formula & space group & system & theory & remark & surface formation energy [J m-2] \\
\hline
In$_5$AlAs$_6$ & P31m & (10$\bar{1}$0) slab, 19.1 Å thick & DFT-LDA & doubtful: it includes the strain energy of another functional's geometry & 0.6 \\
CrFe$_3$Sb$_4$ & P$\bar{3}$m1 & (10$\bar{1}$0) slab, 6.8 Å thick & HSEsol & doubtful: it includes the strain energy of another functional's geometry & 0.7 \\
Sc$_5$SiTe$_4$ & I4/m & (100) slab, 13.6 Å thick & HSE12s & doubtful: it includes the strain energy of another functional's geometry & 0.9 \\
In$_4$GaAs$_3$Sb$_2$ & R3m & (11$\bar{2}$0) slab, 8.7 Å thick & MACE-MPA-0 (machine-learned potential) & - & 0.4 \\
Hf3Ti2C2N3 & Imm2 & (010) surface, 8.9 Å film & PET-OMat-S (machine-learned potential) & - & 1.2 \\
Ca$_2$MgAu & P4/mmm & (110) slab, 7.6 Å thick & DFT (PBEsol) & - & 0.7 \\
InAlO$_3$ & Pnma & (100) slab, 5.2 Å thick & HSE06 hybrid DFT & - & 1.3 \\
Nb7Ru & I4/mmm & (100) surface, 4.6 Å film & HSE06 hybrid DFT & doubtful: it includes the strain energy of another functional's geometry & 2.5 \\